BeSiSb2 in I-42d, holes
functional: HSE06 with spin–orbit coupling
thermoelectric power at 300 K and a carrier density of 1e+18 cm⁻³: 394 μV/K
thermoelectric power at 300 K and a carrier density of 1e+19 cm⁻³: 206 μV/K
thermoelectric power at 300 K and a carrier density of 1e+20 cm⁻³: 71 μV/K

Tl₄GeS₄ in Cc
functional: r2SCAN
refractive index for light polarized at θ = 30° from z and φ = 180° from x: 2.702
refractive index for light polarized at θ = 60° from z and φ = 0° from x: 2.778
refractive index for light polarized along the b axis: 2.835

ordered In₀.₇₅Al₀.₂₅Sb in I-42m
functional: HSE06 with spin–orbit coupling
Seebeck coefficient along a at zero doping and T = 600 K: -400 μV/K
Seebeck coefficient along a at zero doping and T = 900 K: -282 μV/K
undoped c-axis Seebeck coefficient at 600 K: -380 μV/K
undoped c-axis Seebeck coefficient at 900 K: -252 μV/K

BiSc(BO3)2 in R-3, at 600 K
functional: r2SCAN
median free path ℓ of the phonons that carry heat: 6.0 nm
median group velocity of heat-carrying phonons: 2.7 km/s
κ-weighted median phonon relaxation time: 2.5 ps

ZnSiP in C2/m, holes
functional: HSE06 with spin–orbit coupling
thermoelectric power at 600 K and a carrier density of 1e+18 cm⁻³: 225 μV/K
thermoelectric power at 600 K and a carrier density of 1e+19 cm⁻³: 280 μV/K
thermoelectric power at 600 K and a carrier density of 1e+20 cm⁻³: 120 μV/K

Ni₂(O₃)(SO₄) in Pmn2₁
functional: HSE06
ε∞: 3.43
optical refractive index: 1.85
birefringence δ: 0.143
sub-bandgap reflectance: 0.089
electronic contribution to the polarizability: 11.1 Å³ per formula unit

Sr6N2Te3 in R-3c, at 600 K
functional: r2SCAN+rVV10
third-order force as a percentage of the second-order force for classical thermal displacements: 23
4ph percentage of the scattering rate of heat-carrying modes: 13
percent of lattice heat conduction due to interband phonon tunneling: 28

Dy₂OS₂ in P2₁/c
functional: r2SCAN
wavenumber of the most intense infrared band: 438 1/cm
IIR of the strongest band: 399 km/mol
IR intensity summed over all modes: 3235 km/mol
highest infrared-active longitudinal optical mode frequency: 501 1/cm